First-principles data

Within WC, tetragonal NbCs₃O₈ in I4̄2m, tetragonal (remark: doubtful: it includes the strain energy of another functional's geometry) is found to have a formation energy per atom of -1.46 eV per atom. Within DFT (PBE), orthorhombic AlCoHo in Amm2, orthorhombic is found to have a formation energy per atom of -0.39 eV per atom.